{"compound": "Sn at the coincidence interface of Ru(0001) with bcc Ta(110)", "system": "substituting on the most open Ru site, one solute atom per 0.76 nm², matched at 6:5 surface cells, rotated by 19.5°, Ta strained by 0.2% and -1.8%", "method": "r²SCAN", "remark": "not checked against measurements; an idealized interface, with no sites tried inside the Ta", "segregation energy from a substitutional site in bulk Ru (negative if bound) [eV]": -0.26}
{"compound": "Mg at the coincidence-site interface formed by Ru(0001) and WC-structure TaN(0001) with Ta termination", "system": "areal solute density 1/1.01 nm⁻², commensurate 16:13 surface cells, θ = 13.9°, ε(TaN) = 2.2%, 2.2%", "method": "RPBE", "remark": "not checked against measurements; an idealized interface, with no sites tried inside the TaN", "segregation energy from a substitutional site in bulk Ru (negative if bound) (most stable site) [eV]": -0.35}
{"compound": "niobium segregated at the Ru(0001)∥Si-terminated 3C-SiC(111) coincidence interface", "system": "on the highest-compression Ru site, 1 solute per 0.76 nm², 4:3 surface-cell ratio, 30° in-plane rotation, SiC under 1.4% and 1.4% strain", "method": "r²SCAN", "remark": "not checked against measurements; an idealized interface, with no sites tried inside the SiC", "segregation energy from a substitutional site in bulk Ru (negative if bound) [eV]": -0.01}
{"compound": "F impurity at the (21-31) twin boundary of hcp Ru", "system": "replacing Ru at the most open boundary site, coverage of one solute atom per 0.93 nm²", "method": "r²SCAN", "remark": "this method missed its lab check", "segregation energy from a substitutional site in bulk Ru (negative if bound) [eV]": -2.05}
{"compound": "Mn at the coincidence interface of Ru(0001) with Ti(0001)", "system": "substituting on the most compressed Ru site, one solute atom per 1.01 nm², matched at 16:13 surface cells, rotated by 13.9°, Ti strained by 2.2% and 2.2%", "method": "r²SCAN", "remark": "not checked against measurements; an idealized interface, with no sites tried inside the Ti", "segregation energy from a substitutional site in bulk Ru (negative if bound) [eV]": -0.13}
{"compound": "Zn at the coincidence boundary between Ru (0001) and TiN (001)", "system": "areal solute density 1/1.01 nm⁻², commensurate 16:11 surface cells, θ = 4.3°, ε(TiN) = 3.1%, -0.2%", "method": "r²SCAN", "remark": "not checked against measurements; an idealized interface, with no sites tried inside the TiN", "segregation energy from a substitutional site in bulk Ru (negative if bound) (most stable site) [eV]": -1.12}